Simulation summary

| Compound | Space group | System | Method | Remark | Result | expt. |
|---|---|---|---|---|---|---|
| PdP2 | C2/c | - | DFT-r2SCAN | - | calculated density 5.538 g/cm³; mean nearest-neighbour distance 2.254 Å; unit cell dimension a 6.891 Å; lattice parameter b 5.859 Å; lattice constant c 5.881 Å; lattice parameter β (conventional cell) 121.7 degrees | density = 5.631 g/cm³ (NiP2 type, calculated from the unit cell) |
| VRuCo2 | P4/mmm, tetragonal | - | DFT-PBEsol | without LO-TO splitting | highest optical phonon frequency at Γ 245 cm-1 | - |
| CsKNb2O6 | R3m, rhombohedral | - | optPBE-vdW | doubtful: the cell and its end members may not have kept one structure | E_mix (ref. KNbO3 and CsNbO3, both R3m) 25.76 meV/atom | - |
| Ba3SrNb2O9 | P-3m1 | -4.5% biaxial strain in the (10-10) plane, other dimensions held | DFT-HSE06 | - | wavenumber of the lowest-lying optical phonon at the Brillouin zone centre (negative if imaginary) -140.9 cm-1 | - |
| AlMoSiN | P6_3mc, hexagonal | - | DFT-PBEsol | - | room-temperature resistivity 33 uOhm cm | - |
| MgAs2 | Pna2_1, orthorhombic | - | DFT-PBEsol | - | hole eff. mass (directional harmonic avg.) 0.799 mₑ; Voigt–Reuss–Hill shear modulus 16.34 GPa; polycrystalline Young's modulus (Hill) 43.74 GPa; Hill-averaged Poisson ratio 0.338; longitudinal sound speed in the polycrystalline material 4.307 km s⁻¹ | - |
| LaMo2Si2C | P4/mmm, tetragonal | - | DFT (LDA) | without LO-TO splitting | highest optical phonon frequency at Γ 561 cm-1 | - |
| potassium orthovanadate | I-42m, tetragonal | -1% biaxial strain parallel to (001) | DFT-HSE06 | - | calculated E_g^dir 5.253 eV | - |
| Ti3AgGa2 | P4/mmm, tetragonal | - | DFT-HSE06 | - | atomic volume 16 Å³/atom | - |
| YScInN3 | P3m1, trigonal | - | DFT-PBEsol | doubtful | hole eff. mass (directional harmonic avg.) 0.412 mₑ | - |
| A15 niobium-germanium | - | under uniaxial strain of +1.5% in the [110] direction | DFT-r2SCAN | - | D(E) averaged from about 0.2 eV below to about 0.2 eV above E_F 1.276 states/eV per atom; E(ε) − E(0) 0.581 meV/atom; uniaxial stress (tension positive) 1.999 GPa | - |
| cesium hexafluoroosmate(V) | R-3m, rhombohedral | - | DFT-HSE06 | - | calculated electronic band gap 3.7 eV | - |
| AlIn2N3 | Imm2 | - | DD-RSH-CAM | - | calculated E_g^dir 1.614 eV | - |
| YTl2InCl6 | R3 | - | PET-OMat-S (machine-learned potential) | - | wavenumber of the lowest-lying optical phonon at the Brillouin zone centre (negative if imaginary) 30.88 cm-1 | - |
| Nb3CrMo4 | P4/mmm, tetragonal | - | DFT-r2SCAN | - | calculated density 9.307 g/cm³; mean nearest-neighbour distance 2.726 Å; unit cell dimension a 3.167 Å; lattice constant c 12.71 Å; mean Cr-site bond distance (CN = 8) 2.671 Å | - |
| AlInO2Cl2 | Pmm2, orthorhombic | - | HSE06+D3 | without LO-TO splitting | highest optical phonon frequency at Γ 747 cm-1 | - |